Simulation summary

At the HSE06 level, tetragonal Pb₂MnNSb (P4/mmm) (remark: not the ground state) shows a calculated bandgap energy of 0.0 eV.
According to PET-OMat-S (machine-learned potential), orthorhombic Ga₄AlAsBi₄ (Imm2) has a ΔE_f of 0.0 eV atom⁻¹.
At the r2SCAN level, MgMn2B2 (I4/mmm) (remark: doubtful: it relaxed to a cell whose proportions differ from the given one's by over 8%) shows a density of states N(E) averaged over approximately E_F ± 0.2 eV of 0.283 states/eV per atom, a DOS spin polarization near E_F of -28.37 %, a G_H of 98.31 GPa, a polycrystalline Young's modulus (Hill) of 245.9 GPa, an elastic stiffness constant C11 of 261.1 GPa and an elastic stiffness constant C12 of 126.9 GPa.
At the MACE-MPA-0 (machine-learned potential) level, tetragonal TaPt₂Al₅ (I4/mmm) (on the lattice of TaNi2Al5) shows a compression modulus of 267 GPa.